Simulation summary

Task: estimate the HSE06 result for NaErSe2 [R-3m, #166].
Answer: largest spin moment on one atom 3.004 μB

Q: What does PBEsol give for ScSbCo2O6 [R3, #146] (remark: not the ground state)?
A: The largest spin moment on one atom is 2.527 μB.

Task: estimate the PBEsol result for V3GaO8 [Cm, #8].
Answer: largest spin moment on one atom 0.718 μB

Q: What does HSE12s give for Na2AuCoO4 [Cm, #8] (+1.5% (100) biaxial strain, out-of-plane dimension fixed)?
A: The largest spin moment on one atom is 1.849 μB, the energy relative to the unstrained cell is 2.034 meV/atom and the mean in-plane stress, positive in tension is 1.490 GPa.

Task: estimate the r²SCAN+rVV10 result for Ni3As2O8 [P-1, #2].
Answer: largest spin moment on one atom 1.693 μB

Task: estimate the PBEsol result for MoBr3 [R-3c] (remark: not the ground state; doubtful: two programs disagree under PBEsol).
Answer: largest spin moment on one atom 2.270 μB

Q: What does B1WC give for ZnMn2SnO6 [R3, #146]?
A: The largest spin moment on one atom is 4.434 μB.

Task: estimate the HSE12 result for NiGa2S4 [C2/m, #12].
Answer: largest spin moment on one atom 1.574 μB

Q: What does LDA (VWN) give for NiO [R-3m, #166]?
A: The largest spin moment on one atom is 1.184 μB.
Experimentally, NiO (R-3m) has an ordered moment of 2 μB (rhombohedral, for Ni, neutron diffraction).

Task: estimate the LDA result for MoGaOCl4 [C2, #5].
Answer: largest spin moment on one atom 0.730 μB

Task: estimate the PBEsol+SOC result for Rb2CrF5 [P4/mmm, #123].
Answer: largest spin moment on one atom 2.764 μB and largest orbital moment on one atom, in size 0.031 μB

Q: What does LC-ωPBE give for CsLiMnTe2 [I-4m2] (remark: not the ground state)?
A: The largest spin moment on one atom is 4.645 μB.

Q: What does HSE12s give for VO2 [P63mc, #186]?
A: The largest spin moment on one atom is 0.893 μB.

Q: What does DD-RSH-CAM give for LiMnBr4 [I-4, #82]?
A: The largest spin moment on one atom is 4.168 μB.

Q: What does HSE06 give for Ba3Ti2Se6 [I4/mmm, #139] (remark: doubtful: the run may have ended in a false, metastable or unconverged electronic or spin state)?
A: The largest spin moment on one atom is 0.687 μB.

Task: estimate the PBEsol+SOC result for Cs2FeF5 [P4/mmm].
Answer: largest spin moment on one atom 4.084 μB and largest orbital moment on one atom, in size 0.015 μB